First-principles data

Compound, Space group, System, Functional, E_surf [J/m^2]
TaW, P4/nmm, (102) surface, PBE, 2.84
Cs3W2Mo4As6 (001), I4/mmm, alt. termination, r2SCAN, 0.83